When triclinic Cd15PbGe8Si8P32 (P1, #1) is calculated with r2SCANh, the volume is 21.9 Å³ per atom.

We ran optB86b-vdW on trigonal GeSb4Se7 (P-3m1, #164) and found that its volume is 26.3 Å³ per atom.

When orthorhombic indium titanium tin fluoride InTi8Sn7F48 (Cmmm, #65) is calculated with r2SCAN meta-GGA, the net magnetic moment is 0.00 μB per atom.

When triclinic Bi12RhTa2IO28 (P1, #1) is calculated with HSE06 hybrid DFT, the calculated least direct gap is 2.12 eV and the density is 8.95 g/cm³.

When NiAl2S3 (Cmc21) is calculated with r2SCAN meta-GGA, the formation energy is -0.85 eV per atom.

We ran r2SCAN meta-GGA on a neutral vacancy on the O sublattice (VO) in tetragonal Sr13Nd3Al8Ta8O48 (I-4, #82) (remark: 4f moments left out) and found that its change of the net moment by a vacancy is -0.07 μB.

We ran r2SCAN+rVV10 on tetragonal gadolinium iridium antimonide Gd5IrSb4 (310) (I4/m, #87) and found that its surface energy is 0.76 J/m².

When the (001) surface of K2Li3GaSe4 (Ibam) is calculated with r2SCAN meta-GGA, the ionization potential is 3.47 eV.

We ran r2SCAN meta-GGA on tetragonal ordered Ga0.5Al0.5 (P4/nmm, #129) and found that its volume is 16.7 Å³ per atom.

We ran r2SCAN meta-GGA on tetragonal Pt8Sn intermetallic (I4/mmm, #139) and found that its volume is 15.7 Å³ per atom.

We ran r2SCAN+U on Li2PbW3O12 (P2/c) and found that its density is 7.72 g/cm³ and its energy above competing phases is 16 meV/atom.

When rhombohedral Mg2InSbO6 (R3, #146) is calculated with r2SCAN+rVV10, the density is 5.67 g/cm³, the energy above competing phases is 7 meV/atom and the cohesive energy is 4.92 eV/atom. Measurements on Mg2InSbO6 (rhombohedral Mg3TeO6 type, R-3) find a density of 5.43 g/cm³ (X-ray density).

We ran r2SCAN meta-GGA on Ti4GaC3Te (R3m) and found that its shear modulus is 94 GPa and its Young's modulus is 234 GPa.

We ran r2SCAN meta-GGA on tetragonal Ni3Be2 intermetallic (P4/mmm, #123) and found that its formation energy is -0.35 eV per atom.

We ran RPBE on tetragonal cobalt gallium antimonide Co3Ga2Sb (001) (P4/nmm, #129) (slab: large) and found that its adsorption energy of Cl by RPBE is -0.10 eV.

When trigonal indium arsenide In3As2 (P-3m1, #164) is calculated with r2SCAN+rVV10, the density is 6.06 g/cm³, the energy above competing phases is 343 meV/atom, the cohesive energy is 2.76 eV/atom and the states at Fermi level is 0.30 per eV per atom.

We ran r2SCAN meta-GGA on the (100) surface plane of cubic LuScCu4 intermetallic (F-43m, #216) (remark: on (100), C next to Lu and Sc, H to Cu, Lu and Sc) and found that its energy of CH4's fragments side by side in r2SCAN is -0.92 eV.

When Co15Ni2Pb (P4/nmm) is calculated with r2SCAN meta-GGA, the formation energy is 0.03 eV per atom.

When rhombohedral Cs2Rb6K6Si4Te3F24 (R-3m, #166) is calculated with r2SCAN meta-GGA, the net magnetic moment is 0.00 μB per atom.

We ran r2SCAN meta-GGA on monoclinic praseodymium nitride PrN2 (C2/c, #15) and found that its density is 6.47 g/cm³, its energy above competing phases is 137 meV/atom and its states at Fermi level is 0.45 per eV per atom.

When trigonal actinium hafnium nitride AcHf2N3 (P-3m1, #164) is calculated with DFT (PBEsol), the volume is 13.7 Å³ per atom.

We ran r2SCAN+U+rVV10 on the (0001) surface of CaMo2F14 (R-3) and found that its semilocal ionisation energy is 10.51 eV and its semilocal electron affinity is 6.44 eV.

We ran r2SCAN+rVV10 on orthorhombic zinc gallium tin nitride ZnGa2SnN4 (Pmn21, #31) and found that its shear modulus is 89 GPa and its Young's modulus is 228 GPa.

When trigonal BaHf6Ta2Sb4S24 (P-31m, #162) is calculated with r2SCAN meta-GGA, the net magnetic moment is 0.00 μB per atom.